At the r2SCAN's bands fitted to HSE06's (with spin-orbit coupling) level, tetragonal strontium titanium nitride SrTiN$_{2}$ in P4/nmm, no. 129 shows an E$_{g}$ of the adopted band structure in HSE06 with spin-orbit interaction of 1.94 eV.

At the r2SCAN with the gap of HSE06, with independent particles level, triclinic Mn$_{3}$Nd$_{2}$Sb$_{4}$S$_{12}$ in P-1, no. 2 shows a film extinction coefficient at 248 nm of 2.21 and a Re(ñ) of the film at 248 nm of 2.95.